Task: estimate the sX-LDA result for La2SeS3 (Imm2) (remark: doubtful: it includes the strain energy of another functional's geometry).
Answer: enthalpy of mixing ΔH_mix from the Immm end members LaSe2 and LaS2 -10.64 meV/atom

Task: estimate the SevenNet-0 (machine-learned potential) result for rhenium substituting for indium (ReIn) in pyrochlore In2Si2O7 (on 1 of 8 sublattice sites).
Answer: substitution energy E_sub 2.99 eV